Computed values

* amorphous In-Ga oxide (In:Ga = 3:1), O atom (bonded to 2 In and 1 Ga; 2.62 Å from the defect) at interstitial H (charge +1; as a hydroxyl; nearest metals In at 2.5 Å, In at 2.7 Å, In at 2.7 Å, In at 2.9 Å and In at 3.2 Å): HSE06 on r2SCAN geometries (remark: such values missed their lab check; a learned potential made the glass) ¹⁷O quadrupolar coupling constant C_Q -2.37 MHz